## Ru(0001) whose terrace holds 6.0 Cl atoms per nm², etch step *RuCl2 + *Cl → RuCl3(g) (the Ru is an adatom, and takes Cl from the terrace), cell area 1.01 nm²
r2SCAN+rVV10 results
remark: not checked against measurements
reaction energy to the adsorbed product in its most stable configuration found: -0.17 eV

## Ru-Al compound RuAl [Pm-3m, cubic], pulled along [111] under a steady isostatic pressure of 8 GPa, otherwise free to deform, stress and strain zeroed after pressurization
DFT (PBEsol) results
remark: past the first instability in r2SCAN
σ_true at 30% tensile strain: 27.5 GPa

## 2H-MoS2 [P6_3/mmc, hexagonal], As interstitial defect, under the most favourable growth conditions for the dopant, Δμ_As = 0 eV relative to the elemental phase
r2SCAN+rVV10 with HSE06 band edges results
remark: a lower state may be missing; not checked against measurements
formation energy (EF = Eg/2): 4.43 eV

## SiO/Mo(111) adsorption system
rev-vdW-DF2 results
ΔE_ZPE upon adsorption: 0.04 eV
q_Bader(ads): -0.84 e
adsorbate-induced work function change, one adsorbate per 1.2 nm²: 0.29 eV
ω_max of the adsorbate (harmonic): 699 cm^-1

## V_O near the Al2O3/Al0.25Ga0.75N(0001) interface, 1.1 Å from the N-face Al0.25Ga0.75N (000-1) interface (interface 2) into the amorphous Al2O3, bonded to 3 Al
hybrid DFT (HSE06) results
remark: one site in one model; a metastable level; the defect moves or rebonds away from this site; this method missed its lab check
Et − Ev (+1/0), Al0.25Ga0.75N: 1.52 eV
(+1/0) charge transition level below the CBM of Al0.25Ga0.75N: 2.20 eV
(+1/0) charge transition level above the VBM of amorphous Al2O3: 2.45 eV
trap level (+1/0) below EC of a-Al2O3: 2.98 eV

## α-cristobalite SiO2(101) with 4.9 single silanols per nm², O atom (in C7H5O2Ru; bonded to C; one of 2 alike) of the adsorbed product of the step O-H* + RuCpEt(CO)2 → O-Ru(C5H5)(CO)2* + C2H6, coverage 0.61 per nm²
r2SCAN ΔSCF on r2SCAN+rVV10 geometries results
remark: not checked against measurements; the product may have lower forms
core-level O 1s binding-energy shift (relative to O bonded to C in gaseous RuCpEt(CO)2): 0.76 eV
initial-state part of the O 1s shift (relative to O bonded to C in gaseous RuCpEt(CO)2): 1.30 eV
final-state (screening) part of the O 1s shift (relative to O bonded to C in gaseous RuCpEt(CO)2): -0.54 eV

## H-covered Ni(100) at a coverage of 12.5 H atoms/nm², starting from the clean surface, reaction H(g) → H(surface), cell area 0.96 nm²
RPBE//r2SCAN+rVV10 results
remark: r2SCAN+rVV10 missed its lab check; its electronic state is in doubt
average ΔE of reaction over the coverage range from zero to the present coverage: -2.66 eV

## ZnInGaO4 [R3m], Er on Ga's site
hybrid DFT (HSE06) results
remark: a further charge may be stable
sole stable charge state: 0.00 e

## gas-phase dissociation SiH2(NEtMe)⁻ → SiH2⁻ + NEtMe
ωB97M-V//ωB97X-D3(BJ) results
remark: not checked against measurements
energy of dissociation at 0 K: 3.03 eV

## gaseous TiCpCl, name: chloro(cyclopentadienyl)titanium
B2GP-PLYP-D3(BJ)//ωB97X-D3(BJ) results
remark: the singlet is spin-contaminated, so the true gap is probably about twice this
ΔE_elec(singlet − triplet): 0.35 eV

## gaseous triethylantimony (SbEt3), Sb atom (bonded to 3 C), isolated molecule
HSE06 ΔSCF on r2SCAN+rVV10 geometries results
remark: its lab check passed, but lacked some of these elements; its calibration, in a metal, may not carry over
Sb 3d5/2 ionization potential (IP, relative to vacuum, aligned to one experimental line): 533.96 eV

## aqueous cleavage of the Si-O bond of Si(OH)2-O in the ring Si(OH)2O(Si(OH)2O) (a cluster model of strained SiO2) by HF with H3O⁺, 1 M pre-complexed etchant, +3 explicit H2O, associative route, alternative to the lowest route found
ωB97M-V/C-PCM//B3LYP-D4 results
remark: this method missed its lab check
Gibbs free energy barrier at 25 °C (largest rise from the reactants or any preceding minimum): 36.5 kJ/mol

## gas-phase dissociative electron attachment e⁻ + TiCp(NMe2)3 → TiCp(NMe2)2 + NMe2⁻
PBE0-D3(BJ)//ωB97X-D3(BJ) results
remark: not checked against measurements
Eth (thermochemical, 0 K): 2.22 eV

## O-site vacancy in amorphous quaternary In–Ga–Zn–O, In:Ga:Zn = 1:1:4, 156-atom supercell, sample 4
DD-PBE0 results
remark: a learned potential made the glass; not checked against measurements; corrected for the glass's own relaxation
(+2/0) charge transition level below the conduction band minimum, between the most stable site of each charge state: 0.35 eV

## 1L-In2S3 (α-In2Se3 type), relaxed from a polar start, fourfold metal below and sixfold above
HSE06 on r2SCAN+rVV10 geometries results
remark: not checked against measurements; another form is lower than the polar one
E_VBM − E_vac(top) at 0.25 of the way from Γ to M: -7.748 eV
CBM energy at the Γ point referenced to the top-surface vacuum level: -5.667 eV

## monoclinic HfO2, Mg substitutional on Hf, q = -1, S = 1/2, approximately C1 symmetry
PBEsol on HSE06 geometries results
remark: this charge is never the stable one
net unpaired spin on all hafnium atoms combined: -0.03 electrons
net unpaired spin on all magnesium atoms combined: 0.00 electrons
net unpaired spin on all oxygen atoms combined: 1.04 electrons